[r2SCAN] LaRh₄Zn₈ (space group I4/mmm, #139): C_abs/V of a small sphere in water (400–700 nm) = 19 μm²/μm³, C_abs/V of a small sphere in water (700–1350 nm) = 4.9 μm²/μm³